Calculated properties

vdW-DF-cx predicts that CoMoTi (space group No. 44) has a density of states within about 0.2 eV of the Fermi level of 1.101 states/eV per atom and a mean Fermi velocity of 2.414 10⁵ m/s.